Calculated properties

According to r²SCAN on HSE06 geometries, Sn on Y's site in cubic Y2O3 (Ia-3) (charge -2, spin 1/2, on the Y site with 6 O at a mean 2.28 Å, about C3 symmetry, nucleus: Y with 6 O at 2.21 to 2.36 Å, 3.56 Å from the atom with the most spin, mean of 3 alike) (remark: this charge is never the stable one; the isotropic part lacks core polarization) has an isotropic part of the ⁸⁹Y hyperfine tensor of -3.29 MHz and a ⁸⁹Y dipolar hyperfine coupling constant T (A∥ = A_iso + 2T) of -1.67 MHz.